DFT results

When the gas-phase dissociative ionization e⁻ + GeCl3(OEt) → GeCl2(OEt) + Cl⁺ + 2 e⁻ is calculated with PBE0-D3(BJ)//ωB97X-D3(BJ) (remark: not checked against measurements), the thermodynamic threshold (T = 0 K) is 16.79 eV. When the appearance of Br⁺ from gaseous CoClBr under electron impact (co-products: CoCl + 2 e⁻) is calculated with B2GP-PLYP-D3(BJ)//ωB97X-D3(BJ) (remark: not checked against measurements; spin-contaminated; an electronic state is unsure), the thermodynamic threshold (T = 0 K) is 15.70 eV. We ran r2SCAN-D4//ωB97X-D3(BJ) on the formation of the Si(SiH3)⁺/F⁻ ion pair in electron collisions with free Si(SiH3)F molecules (remark: not checked against measurements) and found that its thermodynamic threshold (T = 0 K) is 10.46 eV. When the gas-phase ion-pair formation e⁻ + Ru(EtCp)(CO)2 → Ru(EtCp)(CO)⁻ + CO⁺ + e⁻ is calculated with r2SCAN-D4//ωB97X-D3(BJ) (remark: not checked against measurements), the thermodynamic threshold (T = 0 K) is 15.12 eV. We ran r2SCAN-D4//ωB97X-D3(BJ) on the gas-phase dissociative ionization e⁻ + GaH2Et → GaHEt⁺ + H + 2 e⁻ (remark: not checked against measurements) and found that its thermodynamic threshold (T = 0 K) is 9.73 eV. When the appearance of F⁺ from gaseous GeF2 under electron impact (co-products: GeF + 2 e⁻) is calculated with r2SCAN-D4//ωB97X-D3(BJ) (remark: not checked against measurements), the thermodynamic threshold (T = 0 K) is 23.17 eV. We ran PBE0-D3(BJ)//ωB97X-D3(BJ) on the gas-phase dissociative ionization e⁻ + NiCl2(thf) → NiCl2 + THF⁺ + 2 e⁻ (thf: tetrahydrofuran) (remark: not checked against measurements) and found that its thermodynamic threshold (T = 0 K) is 10.05 eV. When the Br-loss channel forming AlBr⁻ in DEA to gaseous AlBr2 is calculated with B2GP-PLYP-D3(BJ)//ωB97X-D3(BJ) (remark: not checked against measurements), the thermodynamic threshold (T = 0 K) is 2.14 eV.